formula; symmetry; theory; E_f [eV atom⁻¹]
orthorhombic Cu17Mg7O24; Pmm2; r2SCAN+U; -1.44
tetragonal TlInP2; P-4m2; r2SCAN+rVV10; -0.09